According to r2SCAN on r2SCAN+rVV10 geometries, a surface Si atom (bonded to 2 Si and 4 Ti, and to Ti of the adsorbate; 0.1 Å below the adsorbate-free surface's top heavy atom) beside reacted Ti(NEtMe)4 (split into C9H24N3Ti (on Si and Ti) and C3H8N (on Ti)) on pristine (001) facet of C54-type TiSi2 (at a coverage of 0.64/nm²) (remark: the thin slab distorts; the surface is metastable, as it has a lower form; other products may be lower) has a Q_Bader of Si (ground state) of -0.75 e and a final-state Bader charge of Si, including the core-hole charge of -1.28 e.